Simulation summary

Task: estimate the r2SCAN+rVV10 result for a surface Zn atom (bonded to 3 O, and to N of the adsorbate; 1.6 Å below the adsorbate-free surface's top heavy atom) beside reacted Ti(NMe2)4 (split into C6H18N3Ti (on O and Zn) and C2H6N (on Ga)) on pristine am-InGaZnO4 surface (adsorbed at a surface density of 0.86 × 10¹⁴ per cm²) (remark: one small patch, and a learned potential made the glass; other products may be lower).
Answer: min. Zn-O bond distance 1.93 Å, longest Zn–O bond 2.02 Å and Zn–N bond length to the adsorbate 2.07 Å

Q: What does r2SCAN+rVV10 give for a surface Zn atom (bonded to 3 O, and to O of the adsorbate; 1.2 Å below the adsorbate-free surface's top heavy atom) beside reacted EtOH (split into C2H5O (on Zn) and H (on O)) on hydroxylated wurtzite ZnO(0001) (5.6 bridging OH/nm²) (adsorbed at a surface density of 0.92 × 10¹⁴ per cm²) (remark: the slab has an unscreened polarization field; other products may be lower)?
A: The min. Zn-O bond distance is 1.98 Å, the longest Zn–O bond is 2.03 Å and the Zn–O bond length to the adsorbate is 1.96 Å.